r²SCAN predicts that MnO (R3m, No. 160) (fixed CoO cell) has a net magnetization of 0.00 Bohr magnetons per atom.
HSE gives Y3Au2Si (P4/mmm) (on the lattice of Y3Au2Ga) a near-Fermi-level density of states (DOS, window half-width ≈ 0.2 eV) of 0.473 states/eV per atom.